Simulation summary

a (11$\bar{2}$0)-oriented ZnRbP surface in P$\bar{6}$m2, No. 187 (film 10.1 angstroms in thickness) was studied in LDA, where its E$_{vac}$ − E$_{VBM}$ equals 3.51 eV.
Within r2SCAN, Nb$_\text{Ga}$ in L12 GaFe$_3$ (site fraction 1/8) is found to have a mean density of states in a window of roughly ±0.4 eV centred on E$_F$ of 0.561 states/eV per atom, a spin polarization around the Fermi energy of -42.90 %, a total spin moment m$_s$ of the cell of 56.19 Bohr magnetons and a largest on-site spin moment of 2.519 Bohr magnetons.
Within rVV10, a sheet of Cu2SnCl6 in R3 (1 layer) is found to have an E$_{vac}$ − E$_{VBM}$ of 6.22 eV.
Within r2SCAN, Cd$_\text{Ga}$ (14-fold site) in Ga$_2$CuRh$_4$Y in P4/mmm, No. 123 (site fraction 1/8) is found to have a lattice constant a of 4.355 Å, a c-axis length of 6.276 Å, a mean dopant–neighbour distance over the 14 closest atoms of 2.949 Å and a ΔV/V (per-atom volumes) of 1.192 %.
Within MS0, In$_6$Mg$_2$SrBa in C222, No. 21 is found to have a cell volume per atom of 28.5 Å^3/atom.
Within HSE06, Au$_\text{Mn}$ in AlMn in Pm$\bar{3}$m, No. 221 (site fraction 1/16) is found to have a substitution energy E$_{sub}$ of -0.49 eV.
Within HSE06, O$_\text{N}$ (site 4 of 6) in Al$_3$Ga$_2$ScN$_6$ in P3m1, No. 156 (site fraction 1/18) is found to have a substitution energy E$_{sub}$ of -0.46 eV.
Within r²SCAN+SOC, a (110)-oriented PtSi surface in I4/mcm, No. 140 (film 11.6 angstroms in thickness) (remark: doubtful: it includes the strain energy of another functional's geometry) is found to have a surface energy γ of 0.96 J/m2.
Within PET-OMat-S (machine-learned potential), In substituting for Sr in tetragonal SrTiO3 in I4/mcm (1 in 8) (remark: doubtful: the cell's symmetry or starting geometry may have kept it from a lower structure) is found to have a substitution energy E$_{sub}$ of 5.33 eV.
Within HSE06, Ga$_\text{Pt}$ (next to 6 Se) in Pt$_2$Sn$_2$S$_3$Se$_5$ in P3m1, No. 156 (site fraction 1/6) is found to have a mean density of states in a window of roughly ±0.4 eV centred on E$_F$ of 0.130 states/eV per atom.
F$_\text{O}$ (4-fold site) in Sc$_2$Ba$_2$O$_5$ in Cm, No. 8 (site fraction 1/20) was studied in HSE06, where its lattice constant a equals 8.434 Å, its b equals 16.34 Å, its c-axis length equals 5.947 Å and its ΔV/V (per-atom volumes) equals 0.082 %.
GaNiRhMn in F$\bar{4}$3m, No. 216 was studied in PBEsol, where its calculated band gap equals 0.00 eV.